First-principles data

NaCr3O8 (C2/m), at 300 K / r2SCAN+U / v_median of heat carriers along the axis of largest κ 2.8 km/s / median relaxation time of heat-carrying phonons along the highest-κ direction 3.1 ps
anatase hafnium dioxide, at 300 kelvin / DFT-r2SCAN / v_median of heat carriers along the axis of largest κ 2.2 km/s / median relaxation time of heat-carrying phonons along the highest-κ direction 11 ps